Simulation summary

monoclinic RuTiZr2N4 (P21/m); PBEsol; elastic Debye temperature θD: 686.2 K
orthorhombic Ag2La3 (Fmmm); PBEsol; elastic Debye temperature θD: 173.3 K
monoclinic ordered In0.5Al0.5S (C2/m); PBEsol; elastic Debye temperature θD: 256.7 K
triclinic SrAs2Se4 (P1); MACE-MPA-0 (machine-learned potential); elastic Debye temperature θD: 131.2 K
orthorhombic ordered GaP0.2Sb0.8 (Imm2); PBEsol; elastic Debye temperature θD: 276.9 K
Cs2BaHg2S4 (C2/m); PBEsol; elastic Debye temperature θD: 157.1 K
TlCdCrCl6 (P312); PBEsol; elastic Debye temperature θD: 157.7 K
Cu3AuAg2Zn8 (Pm); PET-OMat-S (machine-learned potential); elastic Debye temperature θD: 228.2 K
monoclinic AuBS2 (P21); r2SCAN; elastic Debye temperature θD: 285.2 K
monoclinic Pd2Ni4Co6Fe3 (Cm); MACE-MPA-0 (machine-learned potential); elastic Debye temperature θD: 433.0 K
orthorhombic Al2BaS2Se2 (Cccm); r2SCAN; elastic Debye temperature θD: 256.9 K
BaCaZn (C2/m); PBEsol; elastic Debye temperature θD: 135.1 K
tetragonal InPd2Mg (P4/mmm); r2SCAN; elastic Debye temperature θD: 248.1 K
tetragonal SnLaZn (I4/mmm); PBEsol (remark: doubtful: it relaxed to a cell whose proportions differ from the given one's by over 8%); elastic Debye temperature θD: 246.2 K
rhombohedral YLaPS (R3m); PBEsol; elastic Debye temperature θD: 370.1 K
monoclinic Tl3AsSeS2 (Cm); PET-OMAD-S (machine-learned potential); elastic Debye temperature θD: 127.5 K
InAl2NP2 (Imm2); SevenNet-0 (machine-learned potential); elastic Debye temperature θD: 373.7 K
Cs2YbBrCl3 (Immm); r2SCAN; elastic Debye temperature θD: 148.7 K
monoclinic In2IrSr2 (C2/m); MACE-MPA-0 (machine-learned potential); elastic Debye temperature θD: 161.9 K
orthorhombic Cu4AgPt3 (Pmm2); r2SCAN; elastic Debye temperature θD: 260.9 K
CuBSTe (I212121); r2SCAN; elastic Debye temperature θD: 370.5 K
tetragonal ordered Ir3Sn0.75Ge0.25 (P-42m); PET-OMat-S (machine-learned potential); elastic Debye temperature θD: 269.1 K
rhombohedral KFrI2 (R-3m); PBEsol; elastic Debye temperature θD: 97.32 K
AgAuIn2Te8 (P-1); r2SCAN; elastic Debye temperature θD: 150.1 K
monoclinic Sc5YSiSe3S2 (Cm); PET-MAD-S 1.6 (machine-learned potential); elastic Debye temperature θD: 421.4 K
TlCdSbCl6 (P312); PBEsol; elastic Debye temperature θD: 129.7 K
Sc4BBr3Cl2 (C2/m); PBEsol; elastic Debye temperature θD: 299.3 K
orthorhombic In2AlPdPt2Zr3 (Amm2); MACE-MPA-0 (machine-learned potential); elastic Debye temperature θD: 263.3 K
orthorhombic CdBeSi2P4 (Ama2); PET-OMat-S (machine-learned potential); elastic Debye temperature θD: 422.3 K
CdSnBeSe3 (P21/m); PET-OMat-S (machine-learned potential); elastic Debye temperature θD: 178.5 K
SrPb2F6 (Immm); PBEsol; elastic Debye temperature θD: 259.6 K
orthorhombic Mo2Si3C5 (Imm2); MACE-MPA-0 (machine-learned potential); elastic Debye temperature θD: 576.2 K